Simulation summary

compound & space group & method & position of the strongest Raman peak [1/cm] & integrated intensity of the strongest Raman line as a percentage of the total & differential Raman cross section per unit volume of the strongest line [×10⁻⁹ per cm per sr] & total Raman efficiency S_tot [×10⁻⁹ per cm per sr] & average high-frequency dielectric constant ε_∞ & experiment \\
\hline
BiIrSe & P213 & r²SCAN & 196 & 40 & 24000 & 61000 & 20.92 & - \\
Rb2(OH)Br & P21/m & r2SCAN+rVV10 and r2SCAN & 3750 & 54 & 33 & 61 & 2.46 & - \\
3C-SiC & F-43m & r²SCAN & 799 & 100 & 91 & 91 & 6.52 & electronic permittivity 6.52 (3C, 300 K) \\
half-Heusler PtTiGe & - & r²SCAN & 248 & 93 & 8100 & 8700 & 17.45 & - \\
Be2Rb2Si2O7 & #34 & r²SCAN & 315 & 39 & 15 & 39 & 2.40 & - \\
cesium sodium aluminum fluoride Cs2NaAl3F12 & #166 & r²SCAN & 533 & 60 & 7.1 & 12 & 2.02 & - \\
ZnBaTe2O7 & #40 & r²SCAN & 787 & 21 & 240 & 1100 & 3.98 & - \\
Mg2CdZnSe4 & I-42m & r2SCAN+rVV10 and r2SCAN & 63 & 51 & 190 & 380 & 5.21 & - \\